Computed values

At the rev-vdW-DF2 level, Co(CO)₂(ads) on (Al,Co)-terminated CoAl(110) with AlCl(ads) already present at 5.5 nm⁻² (0.91 nm² surface supercell) (remark: the layer rearranges into a higher form than its reference, and a lower one may exist) shows a shortest adsorbate-to-substrate Co–Al bond distance of 2.41 angstrom, a minimum Co(ads)-Co(surf) bond distance of 2.55 angstrom, a shortest adsorbate-to-substrate C–Co bond distance of 1.86 angstrom, a largest Co-C bond length inside the adsorbate of 1.97 angstrom and a largest C-O bond length inside the adsorbate of 1.18 angstrom.